Crystal & Case & Theory & Remark & Fermi level, counted upwards from the conduction band minimum, at which the ion takes two electrons and parts into a neutral O vacancy and a distant ion (charge +1) [eV] \\
\hline
Cl_O defect in a-In-Ga-Zn-O with a cation ratio of In:Ga:Zn = 10:1:1 & O site originally coordinated by four In atoms at 2.15, 2.15, 2.21 and 2.21 Å & r²SCAN & a learned potential made the glass; not checked against measurements; one site in one model & 0.01 \\
F on O's site in amorphous Ga2O3 & at an O site originally bonded to Ga at 1.90 Å, Ga at 1.90 Å, Ga at 1.98 Å & HSE06 (relaxed in HSE06) & a learned potential made the glass; not checked against measurements; one site in one model & 0.07 \\
Cl_O defect in a-In-Ga-Zn-O with a cation ratio of In:Ga:Zn = 1:3:2 & at an O site with original bond lengths of 1.82 and 1.88 Å (Ga–O) and 1.94 Å (Zn–O) & DD-PBE0 & a learned potential made the glass; not checked against measurements; one site in one model & -0.37 \\
fluorine substituting for oxygen in amorphous InGaZnO$_4$ & O site with Ga–O = 2.02 Å and In–O = 2.11, 2.16, 2.29 Å before defect formation & DD-PBE0 & a learned potential made the glass; not checked against measurements; one site in one model & 0.26 \\
F_O defect in a-In-Ga-O (In/Ga = 1/5) & averaged across sites & HISS & a learned potential made the glass; not checked against measurements & 0.13 \\
fluorine substituting for oxygen in amorphous In$_2$O$_3$ & O site originally coordinated by four In atoms at 2.05, 2.11, 2.20 and 2.23 Å & DD-PBE0 & a learned potential made the glass; not checked against measurements; one site in one model & 0.86 \\
F_O defect in a-Ga-Zn-O (Ga/Zn = 2/1) & at an O site with original bond lengths of 1.84 and 1.88 Å (Ga–O) and 1.96 Å (Zn–O) & HSE & a learned potential made the glass; not checked against measurements; one site in one model; includes a lasting rearrangement of the glass & 0.33 \\
Cl_O defect in a-In-Ga-O (In/Ga = 1/2) & averaged across sites & HSE06 (relaxed in HSE06) & a learned potential made the glass; not checked against measurements & 0.44 \\
F_O defect in a-Ga-Zn-O (Ga/Zn = 1/2) & oxygen position formerly bound to one gallium (1.82 Å) and two zinc atoms (1.92, 1.99 Å) & DD-PBE0 & a learned potential made the glass; not checked against measurements; one site in one model & -0.20 \\
Cl on O's site in amorphous In-Ga-Zn oxide (In:Ga:Zn = 2:3:1) & at an O site originally bonded to Ga at 1.88 Å, Ga at 2.02 Å, Zn at 2.12 Å, In at 2.22 Å & HSE & a learned potential made the glass; not checked against measurements; one site in one model; includes a lasting rearrangement of the glass & 0.51 \\
Cl_O defect in a-In-Ga-Zn-O with a cation ratio of In:Ga:Zn = 3:2:1 & O site, first shell in the undefected cell: 2 Ga at 1.88, 1.89 Å + 2 In at 2.25, 2.29 Å & HSE06 (relaxed in HSE06) & a learned potential made the glass; not checked against measurements; one site in one model; includes a lasting rearrangement of the glass & 0.67 \\
F_O defect in a-In-Ga-Zn-O with a cation ratio of In:Ga:Zn = 1:3:6 & oxygen position formerly bound to one gallium (1.79 Å) and two zinc atoms (1.90, 2.00 Å) & HSE & a learned potential made the glass; not checked against measurements; one site in one model; may include the glass's own relaxation; a lower form of another sort isn't counted & 0.11 \\